Computed values

When Y2PdS [Cmcm, No. 63] is calculated with r2SCAN meta-GGA, the mean Bader basin volume (Y) is 15.8 Å³, the mean Bader basin volume (Pd) is 29.2 Å³ and the mean Bader basin volume (S) is 27.2 Å³.

When Na3Tl3MgCl8 [R-3m] is calculated with r²SCAN+rVV10, the mean Bader basin volume (Na) is 9.2 Å³, the mean Bader basin volume (Tl) is 31.0 Å³, the mean Bader basin volume (Mg) is 5.6 Å³ and the mean Bader basin volume (Cl) is 32.7 Å³.

We ran r2SCAN meta-GGA on Pt5As [C2/m, No. 12] and found that its mean Bader basin volume (Pt) is 16.2 Å³ and its mean Bader basin volume (As) is 12.1 Å³.

We ran r²SCAN+U on CaMn7O12 [Im-3, No. 204] and found that its mean Bader basin volume (Ca) is 11.2 Å³, its mean Bader basin volume (Mn) is 7.9 Å³ and its mean Bader basin volume (O) is 11.3 Å³.

When AgIr(SO4)2 [C2/m, No. 12] is calculated with r2SCAN meta-GGA, the mean Bader basin volume (Ag) is 19.5 Å³, the mean Bader basin volume (Ir) is 13.3 Å³, the mean Bader basin volume (S) is 3.7 Å³ and the mean Bader basin volume (O) is 13.6 Å³.

When Ta4Nb [I4/m] is calculated with r2SCAN meta-GGA, the mean Bader basin volume (Ta) is 18.3 Å³ and the mean Bader basin volume (Nb) is 16.9 Å³.

We ran r²SCAN+U on Y2ZnCrO6 [P-1] and found that its mean Bader basin volume (Y) is 12.6 Å³, its mean Bader basin volume (Zn) is 8.2 Å³, its mean Bader basin volume (Cr) is 6.6 Å³ and its mean Bader basin volume (O) is 12.0 Å³.

When La2Fe3Ge5 [C2/m, No. 12] is calculated with r2SCAN meta-GGA, the mean Bader basin volume (La) is 21.0 Å³, the mean Bader basin volume (Fe) is 14.2 Å³ and the mean Bader basin volume (Ge) is 19.7 Å³.

When Ba5AgAu4 [P4/mmm, No. 123] is calculated with r2SCAN meta-GGA, the mean Bader basin volume (Ba) is 27.8 Å³, the mean Bader basin volume (Ag) is 36.2 Å³ and the mean Bader basin volume (Au) is 36.2 Å³.

We ran r2SCAN meta-GGA on Au5Zn [P4/mmm, No. 123] and found that its mean Bader basin volume (Au) is 18.1 Å³ and its mean Bader basin volume (Zn) is 11.0 Å³.

We ran r2SCAN meta-GGA on TiTaSi2As2 [P4mm, No. 99] and found that its mean Bader basin volume (Ti) is 9.8 Å³, its mean Bader basin volume (Ta) is 13.8 Å³, its mean Bader basin volume (Si) is 15.8 Å³ and its mean Bader basin volume (As) is 20.0 Å³.

We ran r2SCAN meta-GGA on Ti2FeCoRh2Al2 [P-4m2, No. 115] and found that its mean Bader basin volume (Ti) is 9.0 Å³, its mean Bader basin volume (Fe) is 15.4 Å³, its mean Bader basin volume (Co) is 15.3 Å³, its mean Bader basin volume (Rh) is 22.1 Å³ and its mean Bader basin volume (Al) is 6.2 Å³.

When CeAgAs2 [P4/nmm, No. 129] is calculated with r2SCAN meta-GGA, the mean Bader basin volume (Ce) is 20.2 Å³, the mean Bader basin volume (Ag) is 18.1 Å³ and the mean Bader basin volume (As) is 24.2 Å³.

When NaCe4N5 [C2/m, No. 12] is calculated with r2SCAN meta-GGA, the mean Bader basin volume (Na) is 9.1 Å³, the mean Bader basin volume (Ce) is 17.8 Å³ and the mean Bader basin volume (N) is 16.2 Å³.

When Y6In5Al [Cmmm, No. 65] is calculated with r2SCAN meta-GGA, the mean Bader basin volume (Y) is 18.5 Å³, the mean Bader basin volume (In) is 33.8 Å³ and the mean Bader basin volume (Al) is 31.8 Å³.

We ran r²SCAN+U on ZnCr2PaO8 [F222, No. 22] and found that its mean Bader basin volume (Zn) is 9.3 Å³, its mean Bader basin volume (Cr) is 8.0 Å³, its mean Bader basin volume (Pa) is 14.6 Å³ and its mean Bader basin volume (O) is 13.7 Å³.

When Y3Ni2Al6 [Im-3m, No. 229] is calculated with r2SCAN meta-GGA, the mean Bader basin volume (Y) is 17.3 Å³, the mean Bader basin volume (Ni) is 25.7 Å³ and the mean Bader basin volume (Al) is 15.7 Å³.

When AlGe [Imm2, No. 44] is calculated with r2SCAN meta-GGA, the mean Bader basin volume (Al) is 9.6 Å³ and the mean Bader basin volume (Ge) is 33.7 Å³.

When MnPt9Al2 [P4/mmm] is calculated with r2SCAN meta-GGA, the mean Bader basin volume (Mn) is 9.6 Å³, the mean Bader basin volume (Pt) is 17.5 Å³ and the mean Bader basin volume (Al) is 5.1 Å³.

When Ag6Au2In [C2/c, No. 15] is calculated with r2SCAN meta-GGA, the mean Bader basin volume (Ag) is 17.3 Å³, the mean Bader basin volume (Au) is 20.6 Å³ and the mean Bader basin volume (In) is 16.8 Å³.

When BiMnO4 [P2/c, No. 13] is calculated with r²SCAN+U, the mean Bader basin volume (Bi) is 15.9 Å³, the mean Bader basin volume (Mn) is 6.8 Å³ and the mean Bader basin volume (O) is 13.5 Å³.

We ran r2SCAN meta-GGA on HfRuSi [P-62m] and found that its mean Bader basin volume (Hf) is 12.8 Å³, its mean Bader basin volume (Ru) is 18.3 Å³ and its mean Bader basin volume (Si) is 15.4 Å³.

When Ba3Pd3Sn2 [Pnma, No. 62] is calculated with r2SCAN meta-GGA, the mean Bader basin volume (Ba) is 30.6 Å³, the mean Bader basin volume (Pd) is 30.2 Å³ and the mean Bader basin volume (Sn) is 29.3 Å³.

When Ca6Ag2Al [Fmmm] is calculated with r2SCAN meta-GGA, the mean Bader basin volume (Ca) is 19.7 Å³, the mean Bader basin volume (Ag) is 54.2 Å³ and the mean Bader basin volume (Al) is 52.6 Å³.

We ran r2SCAN meta-GGA on Ag3Pd3GaO8 [C2/m, No. 12] and found that its mean Bader basin volume (Ag) is 22.4 Å³, its mean Bader basin volume (Pd) is 12.1 Å³, its mean Bader basin volume (Ga) is 7.4 Å³ and its mean Bader basin volume (O) is 11.9 Å³.

We ran r2SCAN meta-GGA on Na4Np3VS8 [R-3m] and found that its mean Bader basin volume (Na) is 9.3 Å³, its mean Bader basin volume (Np) is 19.9 Å³, its mean Bader basin volume (V) is 12.7 Å³ and its mean Bader basin volume (S) is 31.2 Å³.

When Sc2PtSe [Cmcm, No. 63] is calculated with r2SCAN meta-GGA, the mean Bader basin volume (Sc) is 10.9 Å³, the mean Bader basin volume (Pt) is 28.5 Å³ and the mean Bader basin volume (Se) is 28.7 Å³.

When ordered TiCu2Ga0.5Al0.5 [P4/mmm, No. 123] is calculated with r2SCAN meta-GGA, the mean Bader basin volume (Ti) is 10.1 Å³, the mean Bader basin volume (Cu) is 15.7 Å³, the mean Bader basin volume (Ga) is 14.7 Å³ and the mean Bader basin volume (Al) is 8.7 Å³.

We ran r2SCAN meta-GGA on Sr12Pd6Bi [Im-3, No. 204] and found that its mean Bader basin volume (Sr) is 26.4 Å³, its mean Bader basin volume (Pd) is 41.0 Å³ and its mean Bader basin volume (Bi) is 74.8 Å³.

We ran r2SCAN meta-GGA on La2Pt3Al4Ge [P-4m2, No. 115] and found that its mean Bader basin volume (La) is 21.4 Å³, its mean Bader basin volume (Pt) is 32.9 Å³, its mean Bader basin volume (Al) is 7.9 Å³ and its mean Bader basin volume (Ge) is 24.2 Å³.

When RbK2SeF [P4/mmm, No. 123] is calculated with r²SCAN+rVV10, the mean Bader basin volume (Rb) is 26.3 Å³, the mean Bader basin volume (K) is 21.4 Å³, the mean Bader basin volume (Se) is 52.8 Å³ and the mean Bader basin volume (F) is 15.1 Å³.

We ran r2SCAN meta-GGA on Ba2HfP2N6 [R-3m, No. 166] and found that its mean Bader basin volume (Ba) is 23.0 Å³, its mean Bader basin volume (Hf) is 10.5 Å³, its mean Bader basin volume (P) is 5.8 Å³ and its mean Bader basin volume (N) is 16.2 Å³.